First-principles data

Within r²SCAN-D4//ωB97X-D3(BJ), the post-reactive complex for CuCl + SiH2I2 → CuI + SiH2ClI (ligand exchange, gas phase) (spin multiplicity 1) (remark: not checked against measurements) is found to have an enthalpy at 298 K relative to the separated reactants of -161.6 kJ/mol.

Within HSE06 (partly with r²SCAN force constants) + T-matrix and Boltzmann transport, the O_{i} defect in zinc-blende aluminum phosphide (defects of charge -2 at 1 × 10²⁰ cm⁻³, no scattering by free electrons or holes) (remark: the same calculation in r2SCAN missed its lab check on dopants that give free carriers; the defect's scattering is probably a little low) is found to have a lattice thermal conductivity at 300 K (free paths limited by boundaries to 20 nm) of 9.43 W/(m K), a lattice thermal conductivity at 300 K (free paths limited by boundaries to 100 nm) of 17.9 W/(m K) and a lattice thermal conductivity at 300 K (free paths limited by boundaries to 1000 nm) of 31.9 W/(m K).

Hf(HCl)(NH)Cl2/HfN(100) with mixed Hf/N termination was studied in rev-vdW-DF2 (remark: this method missed its lab check), where its formation energy (against Hf(s), HCl(g), NH3(g) and H2(g)) equals -6.32 eV.

interstitial oxygen in amorphous indium gallium zinc oxide (In:Ga:Zn = 3:2:1) (charge -2, as an oxide ion, with O bonded to Ga at 1.88 Å, Ga at 1.97 Å, In at 2.14 Å) was studied in DFT-r2SCAN (remark: a learned potential made the glass), where its highest harmonic wavenumber of the defect's atoms, with the host held equals 568 cm-1 and its Bader charge of that O equals -1.31 e.